Calculated properties

Q: What does DFT-HSE06 give for Ag$_{4}$Sr$_{3}$Ba$_{3}$Te$_{14}$ [#176]?
A: The calculated electronic band gap is 1.19 eV.

Q: What does evGW0 give for SiS2 [Ibam]?
A: The calculated electronic band gap is 6.03 eV.

Task: estimate the DFT-HSE06 result for AlBe$_{2}$PN$_{4}$ [#115].
Answer: calculated electronic band gap 2.03 eV

Q: What does an optimally tuned hybrid with spin-orbit coupling give for W$_{2}$Si$_{3}$O$_{12}$ [#150]?
A: The calculated electronic band gap is 4.52 eV.

Task: estimate the DFT-HSE06 result for Ir2AlSb3Te2 [Pc].
Answer: calculated electronic band gap 0.77 eV

Q: What does DFT-HSE06 give for SnGeSe4 [I-4]?
A: The calculated electronic band gap is 2.22 eV.

Task: estimate the DD-r2SCANH with spin-orbit coupling result for TaIn$_{3}$Se$_{4}$ [#217].
Answer: calculated electronic band gap 2.32 eV

Q: What does r2SCAN+rVV10 give for Ti2Nb [P-3m1]?
A: The calculated electronic band gap is 0.00 eV.
When Ti2Nb (phase not stated) is measured, the band gap is 0 eV (a metal, no gap).

Task: estimate the DFT-HSE06 result for PtBeS$_{2}$ [#131].
Answer: calculated electronic band gap 1.85 eV

Q: What does DFT-HSE06 give for Sr4Be2Al6O3(BO3)8 [R32]?
A: The calculated electronic band gap is 6.26 eV.

Q: What does DFT-HSE06 give for Zn$_{3}$LaCaNaO$_{6}$ [#19]?
A: The calculated electronic band gap is 3.81 eV.

Q: What does DFT-HSE06 give for Ga$_{8}$Sr$_{4}$Ge$_{15}$ [#146]?
A: The calculated electronic band gap is 0.74 eV.